The (010) surface of EuIrSn2 [Cmcm] (5.5 Å film) was studied in r2SCAN, where its density of states N(E) averaged over approximately E_F ± 0.2 eV equals 1.127 states/eV per atom, its spin polarisation near the Fermi level equals 51.59 % and its largest atomic spin magnetic moment equals 6.514 Bohr magnetons.
The (11-20) face of hexagonal MgYbGa4 [P-6m2] (film 10.9 angstroms in thickness) was studied in r2SCAN, where its computed band gap equals 0.00 eV.
Within PBEsol, H substituting for O (site 2 of 3) in BaSrAl4O8 [Imm2] (12.5% H) is found to have a computed maximum gap around the Fermi energy of 3.499 eV and a computed gap between the highest occupied and lowest unoccupied levels of 0.000 eV.
Within PBEsol, the (11-20) surface of wurtzite AlP [P63mc] (11.6 Å film) is found to have a CBM depth below vacuum of 4.05 eV.
The (11-20) face of trigonal BaLaPd2Sb2 [P-3m1] (film 4.6 angstroms in thickness) was studied in WC, where its workfunction equals 3.91 eV.
Within rev-vdW-DF2, monoclinic NbSn2Te3SSe2 [Cm] (remark: doubtful: it includes the strain energy of another functional's geometry) is found to have a formation energy per atom of -0.34 eV per atom.
Within HSE12s+SOC, a slab model of the (100) surface of SrScP (≈10-Å-thick layer, indices in the ordered crystal's lattice basis) is found to have a computed band gap of 0.00 eV.
A mercury dopant on an indium site (next to 2 Sb and 2 Te) in tetragonal AgIn3Sb2Te2 [P-4m2] (substitution level 1/12) was studied in HSE06, where its substitutional energy equals 1.03 eV.
A freestanding sheet of monoclinic HfTiVSe6 [Cm] (1-layer) was studied in r2SCAN, where its workfunction equals 5.82 eV.
The (101) surface of Sc5Pd4Zn [P4/mmm] (9.6 Å film) was studied in r2SCAN, where its mean nearest-neighbour (NN) spacing equals 2.753 Å, its z_max − z_min of the slab's atomic positions equals 8.993 Å and its smallest interatomic separation equals 2.669 Å.
Within PBEsol, a bismuth dopant on an indium site in hexagonal Hf3InN2 [P63/mmc] (substitution level 1/6) is found to have a density of states N(E) averaged over approximately E_F ± 0.4 eV of 0.358 states/eV per atom.
Within PBEsol, the (11-20) face of trigonal MoZnInF6 [P312] (film 11.0 angstroms in thickness) is found to have an E_vac − E_VBM of 4.72 eV.
Mn3Co2 [C2/c] was studied in optPBE-vdW, where its density of states N(E) averaged over approximately E_F ± 0.2 eV equals 1.383 states/eV per atom.
Fe3Ga2Si4 [Cmcm] was studied in optPBE-vdW (remark: doubtful: it includes the strain energy of another functional's geometry), where its formation energy per atom equals -0.22 eV per atom.
hexagonal IrAl6Si2 [P-62m] was studied in LDA (remark: doubtful: it includes the strain energy of another functional's geometry), where its formation energy per atom equals -0.30 eV per atom.
An yttrium dopant on a scandium site in cubic LaScAl2 [Fm-3m] (substitution level 1/8) was studied in PBEsol, where its density of states N(E) averaged over approximately E_F ± 0.4 eV equals 0.508 states/eV per atom.
Within PBEsol, trigonal CoPdNi2 [P3m1] (remark: without LO-TO splitting) is found to have a highest phonon wavenumber at q = 0 (without LO–TO splitting) of 301 cm-1.
Within HSE06+D3(BJ), monoclinic AlAsSe3 [C2/m] is found to have a computed maximum gap around the Fermi energy of 1.522 eV and a computed gap between the highest occupied and lowest unoccupied levels of 1.522 eV.
A neutral vacancy on the aluminum sublattice (next to 3 Al, 4 Pt and 3 Ru) in monoclinic Ru3Pt4NiAl4 [Cm] (36-atom supercell, referenced to the pure elements) was studied in r²SCAN+SOC (remark: doubtful: it includes the strain energy of another functional's geometry), where its E_form equals 1.84 eV.
Within PBEsol, Ru substituting for Hf in HfSiO4 [I41/amd] (1 in 8) is found to have a substitutional energy of 11.12 eV.
Within PBEsol, Sn substituting for Bi in Cs4Au2AsBi [Amm2] (1 in 4) is found to have a computed gap between the highest occupied and lowest unoccupied levels of 0.112 eV.
Within r2SCAN, a chromium dopant on a titanium site (12-fold site) in tetragonal Ti5Te4 [I4/m] (substitution level 1/15) is found to have a substitutional energy of 1.33 eV.
tetragonal FePt4Ni4 [I4/mmm] was studied in r2SCAN, where its unit-cell edge length a equals 7.863 Å and its unit-cell edge length c equals 3.780 Å.
Sr2TeH2 [I4/mmm] was studied in N12-SX, where its computed band gap equals 2.28 eV.